Computed values

With r2SCAN meta-GGA, we obtain for V_Cu (q = 0) (site 3 of 3) in Mg₄IrCu₃ (P4/mmm) (32-site supercell) an electronic DOS in a window of about ±0.4 eV centered on the Fermi energy of 0.360 states/eV per atom.
With HSE06 hybrid DFT, we obtain for a neutral B vacancy in SrRu2BGe2 (P4/mmm) (24-atom cell) an electronic DOS in a window of about ±0.4 eV centered on the Fermi energy of 0.176 states/eV per atom.
With HSE06 hybrid DFT, we obtain for Nb₂₄Te₇Br (Cmmm) (dopants on mutually distant sites) an electronic DOS in a window of about ±0.4 eV centered on the Fermi energy of 0.469 states/eV per atom.
With GGA-PBEsol, we obtain for a neutral C interstitial in Zr6CO (R32) (32-atom cell) an electronic DOS in a window of about ±0.4 eV centered on the Fermi energy of 0.828 states/eV per atom.
Calculations on MoCoGe (Pnma) with r2SCAN meta-GGA yield an electronic DOS in a window of about ±0.4 eV centered on the Fermi energy of 0.857 states/eV per atom.
Calculations on Taᵢ (q = 0) in TaAl (P6₃/mmc) (36-site supercell) with r2SCAN meta-GGA yield an electronic DOS in a window of about ±0.4 eV centered on the Fermi energy of 0.429 states/eV per atom.
With r2SCAN meta-GGA, we obtain for a neutral Sc-on-Sn antisite in Sc3Pt2Sn3 (P31m) (24-atom cell) an electronic DOS in a window of about ±0.4 eV centered on the Fermi energy of 0.465 states/eV per atom.
With HSE06 hybrid DFT, we obtain for V_Ta (q = 0) in TaTi₂Si₃ (P2/m) (36-site supercell) an electronic DOS in a window of about ±0.4 eV centered on the Fermi energy of 0.423 states/eV per atom.
With r2SCAN meta-GGA, we obtain for Fe_Au (next to 9 Au and 3 Sn) in zeta′-Au₅Sn (1 of 20 replaced) an electronic DOS in a window of about ±0.4 eV centered on the Fermi energy of 0.326 states/eV per atom, a spin polarization near the Fermi level of -24.33 %, a total spin magnetic moment of the cell of 3.451 Bohr magnetons and a highest spin moment of any atom of 3.313 Bohr magnetons.
With rev-vdW-DF2, we obtain for Zr_Ti in TiTa₂Nb₅ (I4/mmm) (1 of 4 replaced) an electronic DOS in a window of about ±0.4 eV centered on the Fermi energy of 1.506 states/eV per atom.
With HSEsol, we obtain for Y2NbIr3 (P63/mmc) an electronic DOS in a window of about ±0.4 eV centered on the Fermi energy of 0.521 states/eV per atom.
Calculations on U₄Re₇Si₆ (Im3̄m) with GGA-PBEsol yield an electronic DOS in a window of about ±0.4 eV centered on the Fermi energy of 0.879 states/eV per atom.